Cs2NiVF6 (space group Fm-3m, #225) was studied in r2SCAN+U, where its maximum local magnetic moment equals 2.35 μB, its μ_0M_s equals 0.38 T and its energy gain of the FM state over the most stable alternative spin configuration equals 5 meV per magnetic atom.